Computed values

r2SCAN+rVV10 run on zinc telluride ZnTe in P6_422 finished: rigidity modulus = 31 GPa, tensile modulus = 80 GPa [experiment: ZnTe (F-43m): shear modulus 23.5 GPa, Young's modulus 60 GPa (polycrystal, 298 K)]
r²SCAN run on LaB4C2 in I4/mmm finished: rigidity modulus = 207.9 GPa, tensile modulus = 476 GPa